Simulation summary

Formula; Symmetry; Functional; Theoretical band gap [eV]; experiment
trigonal IrFeAcO6; P312; r2SCAN+U; 0.58; -
ScCu2Zn; Fm-3m; r2SCAN; 0.00; -
hexagonal BiMg14Sb; P-6m2; r2SCAN; 0.00; -
AgScGeS3; Cmcm; HSE06; 1.51; -
rhombohedral PuLi2Cs2O6; R-3m; HSE06; 2.50; -
orthorhombic PtSiP; Pbca; HSE06; 0.53; -
rhombohedral CaGeF6; R-3; HSE06; 8.99; -
YZr2Ga4; I4/mmm; r2SCAN; 0.00; -
monoclinic Sn2SF2; C2/m; r2SCAN+rVV10; 1.68; -
Ba3WO5Br2; Cmcm; r2SCAN; 4.09; -
SrNb3Se6; P63/mcm; r2SCAN+rVV10; 0.00; -
orthorhombic BiK4H; Cmcm; HSE06; 1.40; -
rhombohedral In2MnPbI6; R3; HSE06; 2.69; -
monoclinic HgMgSe2; Cm; r2SCAN+rVV10; 1.14; -
orthorhombic CuTeSe; Pnma; HSE06; 0.00; CuTeSe (phase not stated): band gap 0 eV (a metal, no gap)
Ba3Ti2NbO9; P-3m1; HSE06; 0.00; -
elpasolite Cs2NaScBr6; Fm-3m; r2SCAN+rVV10; 3.55; -
triclinic RbHgHF6; P-1; HSE06; 2.70; -
rhombohedral PdRaF6; R-3m; r2SCAN; 2.58; -
monoclinic BeCs4H6; Cm; HSE06; 4.00; -
CrPdAu2; P4/mmm; r2SCAN; 0.00; -
Fr2TlAlH6; Fm-3m; HSE06; 1.74; -
Cu(O2)(SeO3); P21/c; HSE06; 3.36; -
monoclinic Gd4BC2Br3; P21/m; HSE06; 0.00; -
orthorhombic C10H12AgF4N2NbO3; Cmme; HSE06; 3.19; -
rhombohedral ZnNa2K2As2; R-3m; HSE06; 1.29; -
SrLaFeVO6; P1; r2SCAN+U; 1.02; -
monoclinic BaNa4O3; Cc; r2SCAN; 2.13; -
tetragonal ThBiNTe2; P4/nmm; HSE06; 0.66; -
cubic InAgLa2; Fm-3m; r2SCAN; 0.00; -
tetragonal Cu3PtY2Ge4; P-4m2; r2SCAN; 0.00; -
orthorhombic ZrY2S5; Cmcm; HSE06; 2.56; -